Simulation summary

With an optimally tuned hybrid (PBE-based), we obtain for ZnK2O2 (space group Ibam, #72) a tuned short-range exact-exchange mixing parameter of 26.1 % and a Wannier spread Ω of the orbital used for tuning of 1.30 Å².
Calculations on Sn2TeO7 (space group C222_1, #20) with an optimally tuned hybrid (PBE-based) yield a tuned short-range exact-exchange mixing parameter of 26.3 % and a Wannier spread Ω of the orbital used for tuning of 0.91 Å².
With an optimally tuned hybrid (PBE-based), we obtain for smithsonite (ZnCO3) (space group R-3c, #167) a tuned short-range exact-exchange mixing parameter of 31.5 % and a Wannier spread Ω of the orbital used for tuning of 0.98 Å².
With an optimally tuned hybrid (PBE-based), we obtain for AlTlO2 (space group R32, #155) a tuned short-range exact-exchange mixing parameter of 27.5 % and a Wannier spread Ω of the orbital used for tuning of 1.25 Å².
With an optimally tuned hybrid (PBE-based), we obtain for 6R-PbI2 (space group R-3m, #166) a tuned short-range exact-exchange mixing parameter of 35.7 % and a Wannier spread Ω of the orbital used for tuning of 3.48 Å².
Calculations on PtK2F6 (space group P-3m1, #164) with an optimally tuned hybrid (PBE-based) yield a tuned short-range exact-exchange mixing parameter of 41.8 % and a Wannier spread Ω of the orbital used for tuning of 2.50 Å².
With an optimally tuned hybrid (PBE-based), we obtain for RbBr2F (space group P-6m2, #187) a tuned short-range exact-exchange mixing parameter of 45.1 % and a Wannier spread Ω of the orbital used for tuning of 1.59 Å².
Calculations on LaTeCl (space group Pmmn, #59) with an optimally tuned hybrid (PBE-based) yield a tuned short-range exact-exchange mixing parameter of 33.2 % and a Wannier spread Ω of the orbital used for tuning of 3.44 Å².
Calculations on PtSrF6 (space group R-3, #148) with an optimally tuned hybrid (PBE-based) yield a tuned short-range exact-exchange mixing parameter of 42.0 % and a Wannier spread Ω of the orbital used for tuning of 2.43 Å².
Calculations on MgPbI4 (space group C2/m, #12) with an optimally tuned hybrid (PBE-based) yield a tuned short-range exact-exchange mixing parameter of 40.3 % and a Wannier spread Ω of the orbital used for tuning of 3.54 Å².
With an optimally tuned hybrid (PBE-based), we obtain for LaKTe2 (space group R-3m, #166) a tuned short-range exact-exchange mixing parameter of 37.4 % and a Wannier spread Ω of the orbital used for tuning of 3.31 Å².
With an optimally tuned hybrid (PBE-based), we obtain for SnTiY2O7 (space group Imma, #74) a tuned short-range exact-exchange mixing parameter of 22.5 % and a Wannier spread Ω of the orbital used for tuning of 1.18 Å².
Calculations on Cu2Ba3H8 (space group R-3m, #166) with an optimally tuned hybrid (PBE-based) yield a tuned short-range exact-exchange mixing parameter of 23.8 % and a Wannier spread Ω of the orbital used for tuning of 3.22 Å².
With an optimally tuned hybrid (PBE-based), we obtain for LiYF4 (space group I41/a) a tuned short-range exact-exchange mixing parameter of 44.8 % and a Wannier spread Ω of the orbital used for tuning of 0.59 Å².
Calculations on CuAlSnSe4 (space group I-4) with an optimally tuned hybrid (PBE-based) yield a tuned short-range exact-exchange mixing parameter of 30.9 % and a Wannier spread Ω of the orbital used for tuning of 2.39 Å².
Calculations on AgLaTe2 (space group P3m1, #156) with an optimally tuned hybrid (PBE-based) yield a tuned short-range exact-exchange mixing parameter of 34.5 % and a Wannier spread Ω of the orbital used for tuning of 3.50 Å².